{"formula": "TiIn", "sg": "P4/mmm", "xc": "PBEsol+DMFT", "max. long-lived d moment (PM state) [Bohr magnetons]": 0.358, "maximum short-time (τ = 0) d-shell moment [Bohr magnetons]": 1.683, "quasiparticle mass enhancement": 1.391}